Simulation summary

## a-InZnO (In:Zn = 2:1), In atom (bonded to 5 O at 2.02 to 2.19 Å), defect-free, quenched sample 6
r²SCAN with semicore states results
remark: such values missed their lab check, which had only other elements; a learned potential made the glass; the sign means little, as η is near 1
quadrupole coupling C_Q of ¹¹⁵In: 216 MHz

## amorphous In-Ga-Zn oxide (In:Ga:Zn = 2:1:2), In atom (bonded to 6 O at 2.14 to 2.21 Å), defect-free, quenched sample 6
LAK on r²SCAN geometries results
remark: such values missed their lab check, which had only other elements; a learned potential made the glass
quadrupole coupling C_Q of ¹¹⁵In: -102 MHz

## amorphous In-Ga-Zn-O (In:Ga:Zn = 3:1:1), In atom (bonded to 6 O at 2.09 to 2.37 Å) (the lower in coupling of 2 such), defect-free, quenched sample 6
LAK on r²SCAN geometries results
remark: such values missed their lab check, which had only other elements; a learned potential made the glass
quadrupole coupling C_Q of ¹¹⁵In: 191 MHz

## amorphous In-Ga-Zn-O (In:Ga:Zn = 10:1:1), In atom (bonded to 5 O; 3.00 Å from the defect) at an O vacancy holding two H (charge +2; as one H on metal and a hydroxyl; the missing O was bonded to 3 In and 1 Ga; nearest metals Ga at 1.8 Å, In at 2.2 Å, In at 2.5 Å, In at 2.8 Å and In at 3.6 Å)
r2SCAN results
remark: such values missed their lab check, which had only other elements; a learned potential made the glass; includes a lasting rearrangement of the glass
quadrupole coupling C_Q of ¹¹⁵In: -242 MHz
field-gradient asymmetry η: 0.27